Simulation summary

compound	space group	system	functional	E (small strain) [GPa]
Ru	P63/mmc	in tension along [2-1-10], other stresses relaxed	r²SCAN	512
Si3N4	P63/m	β-Si3N4-type structure, in tension along [0001], other stresses relaxed	r²SCAN	534
AlN	P63mc, No. 186	wurtzite structure, in compression along [0001], other stresses relaxed	r²SCAN	346
Al	Fm-3m, No. 225	in tension along [211], other stresses relaxed	r²SCAN	117
GaN	P63mc, No. 186	wurtzite structure, in tension along [2-1-13], other stresses relaxed	r²SCAN	281
TaN	P-6m2, No. 187	WC-type structure, in compression along [0001], other stresses relaxed	r²SCAN	812
RuSi	Pm-3m, No. 221	in tension along [110], other stresses relaxed	r²SCAN	241
GaAs	F-43m	in tension along [210], other stresses relaxed	r²SCAN	106
Nb	Im-3m, No. 229	in tension along [100], other stresses relaxed	r²SCAN	162
WC	P-6m2, No. 187	WC-type structure, in tension along [2-1-10], other stresses relaxed	r²SCAN	643
C	Fd-3m, No. 227	in tension along [110], other stresses relaxed	r²SCAN	1196
AuAl2	Fm-3m, No. 225	fluorite-type structure, in tension along [110], other stresses relaxed	r²SCAN	118
Ag	Fm-3m, No. 225	in tension along [110], other stresses relaxed	r²SCAN	77
TiN	Fm-3m, No. 225	in compression along [111], other stresses relaxed	r²SCAN	458
NiAl	Pm-3m, No. 221	in tension along [111], other stresses relaxed	r²SCAN	319
SiO2	P3121, No. 152	α-quartz structure, in tension along [10-10], other stresses relaxed	r²SCAN	76